DFT results

compound; case; functional; remark; result
isolated slab with 8 metal-atom layers built from bulk ferroelectric Pca21 ZrO2 in the (011) orientation; polar axis c, with 1 × (F⁻ added on the positive face and O replaced by F on the negative face) per 38 Å² cell; r2SCAN+rVV10; not checked against measurements; "expansion (+) or contraction (−) of the 1–2 cation layer spacing relative to bulk (numbering starts at the face the polarization points toward) -22.0 %; expansion (+) or contraction (−) of the 2–3 cation layer spacing relative to bulk (numbering starts at the face the polarization points toward) 10.9 %; expansion (+) or contraction (−) of the 3–4 cation layer spacing relative to bulk (numbering starts at the face the polarization points toward) -3.3 %; expansion (+) or contraction (−) of the 4–5 cation layer spacing relative to bulk (numbering starts at the face the polarization points toward) 2.7 %; expansion (+) or contraction (−) of the 5–6 cation layer spacing relative to bulk (numbering starts at the face the polarization points toward) -2.3 %; expansion (+) or contraction (−) of the 6–7 cation layer spacing relative to bulk (numbering starts at the face the polarization points toward) 4.9 %"
adsorbate-free Cu(111); "surface Cu atom (bonded to 9 Cu, and to 2 O and Ru of the adsorbate; 0.2 Å below the adsorbate-free surface's top heavy atom) beside the adsorbed product of the step RuO4 → RuO3* + O*, coverage 1.14 per nm²"; r2SCAN+rVV10; the product may have lower forms; "shortest Cu–Cu bond 2.36 Å; largest bonded Cu–Cu distance 2.65 Å; smallest r(Cu–O) to the adsorbed species 2.14 Å; maximum bond length r_max(Cu–O_ads) 2.19 Å; r(Cu_surf–Ru_ads) 2.56 Å"
an isolated pair of neutral Ar and Sr atoms; lowest electronic state found, spin-unrestricted; scalar-relativistic r2SCAN; -; "net number of unpaired spins at a separation of 3.25 Å 0.00; net number of unpaired spins at a separation of 3.5 Å 0.00; net number of unpaired spins at a separation of 3.75 Å 0.00; net number of unpaired spins at a separation of 4 Å 0.00"
In-Ga-Zn oxide (amorphous, 5:1:3 metal atomic ratio); "In atom (neighbours O at 2.05, 2.13, 2.22 and 2.30 Å; H at 1.89 Å; nearest metal Ga at 2.95 Å; 1.89 Å from the defect) at an O vacancy holding one H (charge +1; as H on metal; the missing O was bonded to 2 In and 1 Zn; nearest metals In at 2.1 Å, In at 2.1 Å, Zn at 2.2 Å, In at 3.2 Å and Zn at 3.2 Å)"; HSE06 on r2SCAN geometries; "such values missed their lab check, which had only other elements; a learned potential made the glass; the sign means little, as η is near 1"; "¹¹⁵In C_Q 242 MHz; asymmetry η_Q of the quadrupole coupling tensor 1"